DFT results

Calculations on V_O defect in amorphous InGaZnO4 generated with a cooling rate of 270 K/ps (168-atom supercell, sample 5) with r2SCAN + transition-state theory (remark: a learned potential made the glass; not checked against measurements; corrected for the glass's own relaxation; a lower path may be missing) yield a log10 D_eff [cm²/s] (T = 100 °C, EF = CBM, trapping at q = 0) of -15.3, a log10 D_eff [cm²/s] (T = 200 °C, EF = CBM, trapping at q = 0) of -12.6, a log10 D_eff [cm²/s] (T = 300 °C, EF = CBM, trapping at q = 0) of -11.0 and a log10 D_eff [cm²/s] (T = 400 °C, EF = CBM, trapping at q = 0) of -9.9.
With r2SCAN+rVV10, we obtain for octafluorocyclobutane adsorbed on bare Ru(0001) (0.99 intact molecules per nm²) (remark: this method missed its lab check) an energy of adsorption, negative when adsorption is favorable of -0.44 eV.
With r2SCAN with semicore states, we obtain for an In atom (bonded to 6 O at 2.14 to 2.28 Å) in amorphous multicomponent oxide with In, Ga and Zn cations in a mole ratio of 2:1:1 (non-defective cell, melt-quench realization 3) (remark: such values missed their lab check, which had only other elements; a learned potential made the glass) a ¹¹⁵In nuclear quadrupole coupling constant (C_Q) of 192 MHz.
Calculations on the etch step (*O)2SiF2 + HF(g) + HF(g) → (*O)SiF3 + *OH + HF(g) (HF breaking the Si-O back bond, with a second HF as the proton's relay) on amorphous SiO2 with 4.1 OH per nm² (at a site where one Si atom starts bonded to F at 1.58, F at 1.58, O at 1.59, O at 1.61 Å, 1.45 nm² cell) with r2SCAN+rVV10 (remark: this method missed its lab check on barriers; a better way to the gas may need less; one patch of a glass that a learned potential made; one site of one small amorphous model; the reference surface relaxed to a lower form; the surface is metastable, as it has a lower form) yield an overall barrier including desorption (largest rise from any state to a later one) of 0.81 eV.
Calculations on gaseous NbCl4⁺ (singlet, cation of: niobium tetrachloride) with ωB97X-D3(BJ) yield a Nb–Cl interatomic distance (central atom to ligand) of 2.187 angstrom, a min ∠Cl-Nb-Cl of 109 ° and a largest chlorine–niobium–chlorine bond angle of 110 °.
With r2SCAN on HSE06 geometries, we obtain for H in an interstitial position (H_i) in 4H-carborundum (4H polytype, charge 0, spin 1/2, about C3v symmetry, nucleus: C with 4 Si at 1.88 to 1.91 Å and 1 H at 2.09 Å, 2.09 Å from the atom with the most spin, mean of 3 alike) (remark: this charge is never the stable one) a spin-up minus spin-down electron count in the atom's Voronoi cell of 0.040 electrons.
With HSE06-D3//r2SCAN+rVV10, we obtain for AlMe2(OiPr) adsorbed on bare InP(110) (0.68 intact molecules per nm²) (remark: the same calculation in r2SCAN+rVV10 missed its lab check; counts from the monomer, though the vapour can be largely dimers) an energy of adsorption, negative when adsorption is favorable of -2.11 eV.
With r2SCAN+rVV10, we obtain for the reaction Ru(chd)(CO)3 → Ru(chd)(CO)2* + CO* (Ru(chd)(CO)3 = tricarbonyl(1,3-cyclohexadiene)ruthenium) at a full inhibitor layer of butanethiol (bound by BuSH → C4H9S* + ½ H2; 5.6 per nm²) on TiN (100), bare (1.78 nm² supercell) (remark: not checked against measurements; from a constrained structure, not a true saddle; its electronic state is in doubt; the reference layer relaxed to a lower form) an activation barrier relative to the adsorbed state of 6.83 eV.
With r2SCAN+rVV10, we obtain for the antipolar Pbca phase of Hf0.5Zr0.5O2 with Y substituted on 6.25% of the cation sites and 1.56% of the O sites vacant for charge compensation (lattice-matched to the polar phase's (111) plane under -3% biaxial strain, own minimum-energy orientation, cation disorder from a single Hf15Zr15Y2O63 SQS) an ECN of O of 3.4 and a mean interatomic distance from O to its bonded neighbors of 2.120 angstrom.
With PBEsol + Landauer transport, we obtain for Al substituting for Ru at the Σ3 (111)[1-10] symmetric tilt grain boundary in CsCl-type RuAl (3.24 solute atoms per nm²) (remark: the same calculation in r2SCAN missed its lab check on pure metals' clean boundaries; may not be converged) an additional specific resistance due to the solute of 0.66 fΩ m², an area-specific resistance of 2.15 fΩ m², an average electron reflection coefficient of 74.9 % and an area-normalised Landauer conductance, G/A of 0.3479 ×10¹⁵ S/m².
Calculations on the gas-phase reaction TiCp2Me2 + H2 → TiCp2HMe + CH4 with PBE0-D3(BJ)//ωB97M-V (remark: not checked against measurements) yield a single-step enthalpy of the transition state relative to separated reactants at 298 K of 81.2 kJ mol⁻¹.
With HSE, we obtain for N on O's site in amorphous In-Ga-Zn oxide (In:Ga:Zn = 1:1:4) (at an O site originally bonded to Zn at 1.97 Å, Zn at 1.97 Å, In at 2.08 Å, In at 2.48 Å) (remark: a learned potential made the glass; not checked against measurements, and a related check on crystals missed; the RPA puts such levels lower in energy; one site in one model) an E_CBM - E(1+/1-) of 0.68 eV.
Calculations on an O atom (neighbours Ga at 1.82 Å (which has 5 O), Ga at 2.05 Å (4 O), In at 2.21 Å (4 O); 2.05 Å from the defect) at an O vacancy holding one H (charge -1; as H on metal; the missing O was bonded to 3 Ga; nearest metals Ga at 1.8 Å, Ga at 2.0 Å, Ga at 2.3 Å, In at 2.8 Å and Ga at 2.9 Å) in amorphous multicomponent oxide with In, Ga and Zn cations in a mole ratio of 1:4:1 with r²SCAN (remark: not checked against measurements; a learned potential made the glass; metals trap two of the electrons, and in HSE06 such forms are almost never as stable as charge +1; includes a lasting rearrangement of the glass; without the cell's charged background, about 0.2 eV higher per unit of positive charge; with the core hole its sign may differ) yield an initial-state O 1s binding energy relative to the average for oxygen in the defect-free film of 0.24 eV and a change in the atom's initial-state O 1s binding energy on introducing the defect of 0.73 eV.
With ωB97M-V//ωB97X-D3(BJ), we obtain for the dissociation of gaseous Rh(CO)(PH3)⁻ into Rh(PH3)⁻ and CO (remark: not checked against measurements; unsure, as CCSD(T) disagrees; a ground state's spin is unsure) an energy of dissociation at 0 K of 2.47 eV.
Calculations on the asymmetric 34.3° tilt grain boundary about [110], (-6 6 5)/(1 -1 -3) in bcc Mo with r²SCAN yield a r_max of the interstitial voids (to the nearest nucleus) of 2.20 angstrom.
With transition-state theory on r2SCAN+rVV10, we obtain for the reaction N-H* + AlMe2(OiPr) → N-AlMe(OiPr)* + CH4 (first ligand exchange) on Si(100)-2×1 slab with one NH2 on every dimer atom on one side of the row and one H on every dimer atom on the other (1.18 nm² supercell) (remark: this method missed its lab check on barriers) a base-10 logarithm of the forward reaction rate constant (s⁻¹) from the adsorbed complex at 100 °C of -0.7, a base-10 logarithm of the forward reaction rate constant (s⁻¹) from the adsorbed complex at 200 °C of 2.2, a base-10 logarithm of the forward reaction rate constant (s⁻¹) from the adsorbed complex at 300 °C of 4.0 and a base-10 logarithm of the forward reaction rate constant (s⁻¹) from the adsorbed complex at 400 °C of 5.4.
With PBEsol + Boltzmann transport with a constant mean free path, we obtain for RuNb (P4/mmm) (r2SCAN-optimized geometry) (remark: the same calculation in r2SCAN missed its lab check; the lattice has imaginary phonons at 295 K in one or more functionals; the mean Hall coefficient's sign depends on the scattering that is assumed) an initial slope dρ_H/dB of the ordinary Hall resistivity for B ∥ a at 295 K (negative if electron-like) of -0.425 ×10⁻¹⁰ m³/C, a low-field ordinary RH (295 K, H ∥ c) of -0.503 ×10⁻¹⁰ m³/C and an ordinary Hall effect (OHE) coefficient averaged over orientations at 295 K (weak field, negative for electrons) of -0.451 ×10⁻¹⁰ m³/C.
Calculations on wurtzite-type BeO (at the equilibrium lattice parameters) with DFT-LDA (remark: not checked against measurements) yield a longitudinal acoustic velocity along c (open circuit) of 12.78 km/s.
Calculations on antiparallel (AP) bilayer PtSe2 at 50% of the sliding displacement from AbC/AcB to AbC/BaC (out-of-plane pressure of 4 GPa, stacking labeled bottom to top, anions in uppercase) with DFT-LDA (remark: not checked against measurements) yield an energy (enthalpy) change on going from AbC AcB to this stacking of 73.03 meV per unit cell and a d_int (distance between the layers' facing atomic planes) of 2.494 angstrom.
Calculations on a free-standing 0.66 nm thick (100) film of Ta (elemental tantalum) (Im-3m) (4 atomic layers thick, [001] transport direction, T = 300 K) with PBEsol on rescaled r2SCAN geometries (remark: not checked against measurements) yield a ballistic Landauer conductance per width of 7.48 G₀/nm, a Sharvin conductance per unit area of 0.883 ×10¹⁵ S/m², a conductance per unit cross section relative to bulk in the ballistic limit of 0.477 and a σ/σ_bulk in the constant relaxation time approximation with τ = τ_bulk of 0.271.
With PBEsol on r2SCAN geometries, we obtain for O on N's site (in the electrode's outer plane; nearest its centre are O at 0.0 Å, Ti at 2.1 Å and Ti at 2.1 Å) in a stack of TiN(001)/monoclinic HfO2(010)/TiN(001) capacitor (remark: atoms' shifts narrowly missed their lab check; one small model of the interface; the stack has a lower, rebuilt form) a defect-induced initial-state Ti 2p binding-energy shift averaged over 2 atoms 2.1 Å from the defect center of 0.12 eV, a defect-induced initial-state Ti 2p binding-energy shift averaged over 3 atoms 2.2 Å from the defect center of 0.07 eV, a defect-induced initial-state N 1s binding-energy shift averaged over 2 atoms 2.9 Å from the defect center (lower-valued of 2 site types at that distance) of -0.04 eV, a mean defect-induced chemical shift of the nitrogen 1s binding energy (initial state, 2 atoms, higher-valued of 2 environments at 2.9 Å from the defect centre) of 0.04 eV, an initial-state contribution to the defect-induced O 1s binding-energy shift of an atom 2.9 Å from the defect's center of 0.07 eV and a defect-induced initial-state N 1s binding-energy shift averaged over 3 atoms 3.0 Å from the defect center of 0.04 eV.
Calculations on a single N atom inserted into amorphous W2N (single-cell value without ZPE, topmost saddle of the optimal percolation path, neighbors W (1.91 Å), W (1.92 Å), W (2.00 Å)) with RPBE on rescaled r2SCAN geometries (remark: not checked against measurements; the glass itself settled at a saddle, which makes this unsure; exchange with the host's own atoms wasn't searched, and may be easier; for H in metallic glasses such barriers are mostly above the measured ones; a learned potential made the glass) yield a per-atom activation energy of the permeation coefficient with N2 gas as the reference state of 2.21 eV.
With r2SCAN+rVV10, we obtain for oxygen-deficient tetragonal Hf0.75Zr0.25O2 (P42/nmc), 6.25% of O sites vacant with no charge compensation (no applied stress, one SQS realization with cell contents Hf24Zr8O60) a volumetric mass density of 9.404 g/cm^3.
With LAK on r2SCAN geometries, we obtain for an O atom (bonded to 2 In and 1 Ga; 3.24 Å from the defect) at an O vacancy (charge +2; the missing O was bonded to 3 In; nearest metals In at 2.3 Å, In at 2.5 Å, In at 2.6 Å, In at 2.6 Å and Ga at 3.5 Å) in amorphous In-Ga oxide (In:Ga = 3:1) (remark: such values missed their lab check; a learned potential made the glass) a ¹⁷O quadrupolar coupling constant C_Q of 5.12 MHz.
With B2GP-PLYP-D3(BJ)//ωB97X-D3(BJ), we obtain for the gas-phase dissociative electron attachment e⁻ + AlCl3(PMe3) → AlCl2(PMe3) + Cl⁻ (remark: not checked against measurements) a thermochemical threshold at 0 K of 1.77 eV.
Calculations on Co(CH2CHCH2)(CO)3 + SiH3N(CH3)2 → Co(N(CH3)2)(CO)3 + SiH3CH2CHCH2 (ligand exchange, gas phase) with r2SCAN-D4//ωB97X-D3(BJ) (remark: not checked against measurements; part of the path wasn't followed, so the barrier may be higher) yield a relative enthalpy ΔH of the singlet TS at 298 K (separated reactants as zero) of 177.9 kJ mol⁻¹.
Calculations on one triplet O2 molecule in a-C:H with 36 at.% H (modeled as C96H54) (at the bottleneck of one cell, 21-membered C ring, centered 1.44 Å from the nearest atom of the unperturbed glass, shortest contact O–H 1.94 Å) with r2SCAN+rVV10 (remark: not checked against measurements; the glass is a bond-switching model; the search can miss sites where the gas takes an electron or reacts; another electronic state may be lower) yield a diffusion energy barrier ΔE_diff (top of the easiest pathway through the glass, with the lowest-energy site as zero) of 1.31 eV.
Calculations on the gas-phase ion-pair formation e⁻ + CF3CHFCHF2 → CHF2CHF⁻ (as loosely held pieces) + CF3⁺ + e⁻ (parent molecule: 1,1,1,2,3,3-hexafluoropropane) with ωB97M-V//ωB97X-D3(BJ) (remark: not checked against measurements) yield a thermochemical threshold at 0 K of 11.12 eV.
Calculations on gaseous Si(OH)2(OMe) (name: dihydroxo(methoxo)silicon) with binary-encounter-Bethe (BEB) theory on Hartree-Fock orbitals with an ωB97M-V threshold (remark: not checked against measurements) yield a peak electron-impact TICS of 10.2 Å² and an electron energy at which the ionization cross section peaks of 87 eV.
Calculations on an H atom (of a hydroxyl; nearest O at 0.982 and 1.79 Å; its O has In at 2.13 Å (which has 6 O), In at 2.13 Å (5 O)) at interstitial H (charge +1; as a hydroxyl; nearest metals Ga at 2.4 Å, In at 2.7 Å, In at 2.8 Å, Ga at 3.1 Å and Ga at 3.3 Å) in amorphous In-Ga oxide (In:Ga = 1:1) with r²SCAN (remark: such values missed their lab check, which had only other elements; a learned potential made the glass) yield a ²H quadrupole coupling constant C_Q of 0.238 MHz and an electric field gradient asymmetry parameter of 0.07.
With GGA-PBEsol, we obtain for the band of the twist of NH2 bonded to Hf and Si (mixed with the wag of NH2 bonded to Hf and Si; the higher in wavenumber of 2 such; one mode per cell) at the reacting site after the step N-HfCl3* + NH3 → N-HfCl2(NH2)* + HCl (earlier: HfCl4 binds at N-H and loses Cl as HCl) on (0001) surface of β-Si3N4 bearing 6.0 NH2 and 6.0 NH per square nanometer (cell area 1.5 nm²) (remark: not checked against measurements; the product may have lower forms; rough, from few k-points) an integrated IR absorption intensity per cell, summed over both in-plane polarisations of 220 km/mol.
Calculations on an O vacancy defect next to an In atom occupying a Hf lattice site (Vac_O–In_Hf) in monoclinic hafnium(IV) oxide (P21/c) (charge +2, spin 1/2, on the O site with 3 Hf at a mean 2.08 Å, about C1 symmetry, nucleus: O with 3 Hf at 2.04 to 2.20 Å, 2.5 Å from the atom with the most spin) with PBEsol on HSE06 geometries yield an isotropic ¹⁷O hyperfine constant A_iso of -14.9 MHz, an anisotropic part b of the ¹⁷O hyperfine interaction (A∥ = a_iso + 2b) of -25.7 MHz, an eQV_zz/h at the ¹⁷O nucleus of -2.73 MHz and a spin-up minus spin-down electron count in the atom's Voronoi cell of 0.166 electrons.